low-density non-crystalline InGaZnO₄ (mass density 5.53 g/cm³), O atom (bonded to 2 In and 1 Ga; 3.73 Å from the defect) at interstitial H (charge +1; as a hydroxyl; nearest metals In at 2.6 Å, In at 2.7 Å, Zn at 2.8 Å, Zn at 3.0 Å and In at 3.1 Å) | r²SCAN (remark: such values missed their lab check; a learned potential made the glass) | oxygen-17 quadrupolar coupling C_Q 5.37 MHz | EFG tensor asymmetry 0.43
α-cristobalite SiO₂(101) slab with single (Q3) silanols at a coverage of 4.9 nm⁻², C atom (in C11H24N3Zr; bonded to H, 2 C and Zr; one of 5 alike) of reacted ZrCp(NMe2)3 (turned into C11H24N3Zr (with H from the slab, on O)), coverage = 0.61/nm2 | HSE06 ΔSCF on r2SCAN+rVV10 geometries (remark: not checked against measurements; other products may be lower) | core-level C 1s binding-energy shift (relative to C bonded to H, 2 C and Zr in gaseous ZrCp(NMe2)3) 0.56 eV